DFT results

an extra Mg atom in amorphous SiOₓ with x = 1.75, charge +1, Fermi level at mid-gap, mean over cells' lowest sites by r²SCAN+rVV10 on r²SCAN geometries (remark: not checked against measurements; the glass is a bond-switching model) → solution energy relative to bulk Mg 1.21 eV, solution energy referenced to the isolated Mg atom -0.60 eV
2H-WS2 [No. 194], complex of carbon at the sulfur position and a tungsten vacancy, 2H polytype, at the measured lattice, charge -2, C1 symmetry, local vibrational mode: the highest of 4 by r2SCAN → proportion of the vibrational mode's kinetic energy localised on the carbon of the defect 0.89, fraction of the mode's kinetic energy on one S atom 1.80 Å from the defect C atom 0.06, fraction of the mode's kinetic energy on one S atom 1.79 Å from the defect C atom 0.04, vibration angle of the defect's C atom with respect to the c-axis 85 degrees
gas-phase abstraction Ni(tmeda)Cl2 + NH2 → Ni(CH3N(CH3)CH2CHN(CH3)CH3)Cl2 + NH3, tmeda: tetramethylethylenediamine by ωB97X-D3(BJ) (remark: spin-contaminated) → charge on Ni in the first product from Hirshfeld population analysis 0.19 e
BN [F-43m], interstitial Mo, neutral, 1e20 defects/cm³ by r²SCAN + T-matrix and Boltzmann transport (remark: this method missed its lab check) → lattice thermal conductivity (T = 300 K, boundary mean free path Λ_b = 20 nm) 42.2 W/(m K), lattice thermal conductivity (T = 300 K, boundary mean free path Λ_b = 100 nm) 75.3 W/(m K), lattice thermal conductivity (T = 300 K, boundary mean free path Λ_b = 1000 nm) 104 W/(m K)
reaction hfac* → CF3C(O)CC(CF3)O* + H* on Al/Cu-terminated θ-CuAl2(101), hfac: hexafluoroacetylacetonate by r²SCAN+rVV10//rev-vdW-DF2 (remark: not checked against measurements; the surface itself rearranges) → reaction energy at infinite separation of the adsorbed species 0.22 eV
aqueous [Hf(C4H3O6)(H2O)5]⁺, dodecahedral, singlet, ligand bound by 1 alcohol O and 2 carboxyl O, protonated at alcohol O; ligand, in any protonation state: L-tartrate by ωB97M-V/SMD//B3LYP-D4 with no outer waters → Wiberg bond order from Hf to the ligand's alcohol O 0.79, minimum WBI of the Hf–O bonds to the ligand's carboxyl donor atoms 0.48, highest WBI among the bonds from Hf to the ligand's carboxyl O atoms 0.50, smallest Hf–O(water) Wiberg bond index (WBI) 0.32, largest Hf–water Wiberg bond order 0.37
H-passivated AlN(0001), reaction GaCl(g) + H* → GaHCl* (insertion in a surface bond) at a surface Al atom, three-quarters of the surface atoms H-terminated, A = 1.00 nm² per cell by RPBE//r²SCAN+rVV10 (remark: not checked against measurements; a lower path may exist; other bonds change too) → activation energy relative to the initial point of the path 2.54 eV, transition state energy with respect to the isolated reactants 0.84 eV, reverse barrier 2.20 eV
β-Ga2O3 [C2/m], Ca on Ga's site next to Zr on Ga's site, charge +1, spin 1/2, on the Ga site with 6 O at a mean 2.00 Å and the Ga site with 6 O at a mean 2.00 Å, about C1 symmetry, nucleus: O with 3 Ga at 1.84 to 1.97 Å, 2.77 Å from the atom with the most spin by HSE06 → isotropic ¹⁷O HFCC -14.1 MHz, A_dip(¹⁷O) (A∥ = A_iso + 2A_dip) -11.6 MHz, electric quadrupole interaction constant eQV_zz/h of O-17 4.19 MHz, quadrupolar asymmetry parameter η_Q 0.49, net unpaired spin inside the atomic Voronoi polyhedron 0.065 electrons, s-projected spin magnetization within the atom's PAW sphere 0.002 electrons
a-InGaZnO (In:Ga:Zn = 2:1:3), Zn atom (bonded to 4 O at 1.94 to 2.04 Å), quenched structure 5, no defects by r2SCAN (remark: such values missed their lab check; a learned potential made the glass) → ⁶⁷Zn NMR quadrupolar coupling parameter C_Q 19.7 MHz, η_Q 0.76
single copper adatom at the B-type step edge, with its triangular microfacet, on silver (111) by r²SCAN+rVV10 → d(Ag)_min at the bottom of the step 2.50 Å, Bader charge at the foot of the step 0.05 e, magnitude of the Hirshfeld spin moment at the step's foot 0.00 μ_B
Ti3SiC2 [No. 194], iron diffusion via vacancies, on the Si sublattice, in a pair with one Si vacancy by PBEsol on r²SCAN geometries (remark: the same calculation in r2SCAN missed its lab check; a lower path may be missing) → diffusion activation energy at constant vacancy concentration 0.91 eV
baddeleyite-type HfO2, complex of tin at the hafnium position and tungsten at the hafnium position, charge -1, spin 1/2, about C1 symmetry, nucleus: Hf with 7 O at 2.05 to 2.24 Å, 3.4 Å from the atom with the most spin by HSE06 (remark: hardly checked against measurements for such a metal; this charge is never the stable one; may be spin-contaminated; the isotropic part lacks core polarization) → hafnium-177 hyperfine interaction tensor eigenvalue closest to zero 14.9 MHz, ¹⁷⁷Hf A-tensor eigenvalue of intermediate magnitude 15.8 MHz, ¹⁷⁷Hf A-tensor eigenvalue of largest magnitude 16.8 MHz